Calculated properties

When Y2NiRhAl4 in No. 38 is calculated with DFT-r2SCAN, the elastic constant (C11) is 164 GPa, the elastic constant (C12) is 87.9 GPa, the elastic constant (C13) is 57.9 GPa, the elastic constant (C22) is 181 GPa, the elastic constant (C23) is 68.4 GPa and the elastic constant (C33) is 122 GPa.

When Y3MnO6 in No. 36 is calculated with r2SCAN+U, the elastic constant (C44) is 67.2 GPa, the elastic constant (C55) is 59.3 GPa and the elastic constant (C66) is 42.6 GPa.

When CaMnSi2O6 in No. 15 is calculated with r2SCAN+U, the elastic constant (C11) is 197 GPa, the elastic constant (C12) is 81.7 GPa, the elastic constant (C13) is 61.0 GPa, the elastic constant (C22) is 154 GPa, the elastic constant (C23) is 65.9 GPa and the elastic constant (C33) is 257 GPa.

We ran DFT-r2SCAN on CaLa2Si2 in No. 127 and found that its elastic constant (C11) is 104 GPa, its elastic constant (C12) is 37.6 GPa, its elastic constant (C13) is 34.6 GPa, its elastic constant (C33) is 110 GPa, its elastic constant (C44) is 50.2 GPa and its elastic constant (C66) is 50.5 GPa.

We ran DFT-r2SCAN on RhIrO4 in No. 65 and found that its elastic constant (C44) is 106 GPa, its elastic constant (C55) is 129 GPa and its elastic constant (C66) is 30.2 GPa.

When CaMgAu2Al2 in No. 164 is calculated with DFT-r2SCAN, the elastic constant (C11) is 165 GPa, the elastic constant (C12) is 71.1 GPa, the elastic constant (C13) is 36.4 GPa, the elastic constant (C33) is 82.5 GPa, the elastic constant (C44) is 27.6 GPa and the elastic constant (C14) is 1.9 GPa.

We ran DFT-r2SCAN on TiCoNiGe in No. 119 and found that its elastic constant (C11) is 265 GPa, its elastic constant (C12) is 129 GPa, its elastic constant (C13) is 161 GPa, its elastic constant (C33) is 237 GPa, its elastic constant (C44) is 105 GPa and its elastic constant (C66) is 93.4 GPa.

When TiNiSi-type MnNiSi is calculated with DFT-r2SCAN, the elastic constant (C11) is 216 GPa, the elastic constant (C12) is 124 GPa, the elastic constant (C13) is 86.5 GPa, the elastic constant (C22) is 228 GPa, the elastic constant (C23) is 117 GPa and the elastic constant (C33) is 316 GPa.

We ran DFT-r2SCAN on Ru3B in No. 63 and found that its elastic constant (C44) is 12.4 GPa, its elastic constant (C55) is 176 GPa and its elastic constant (C66) is 184 GPa.

When PtGeTe in Pca21 is calculated with DFT-r2SCAN, the elastic constant (C44) is 58.1 GPa, the elastic constant (C55) is 64.7 GPa and the elastic constant (C66) is 58.7 GPa.

When Hf2Zr4Ti in No. 12 is calculated with DFT-r2SCAN, the elastic constant (C46) is -14.1 GPa.

We ran r2SCAN+rVV10 on Ba2OS in No. 31 and found that its elastic constant (C44) is 19.3 GPa, its elastic constant (C55) is 18.4 GPa and its elastic constant (C66) is 28.8 GPa.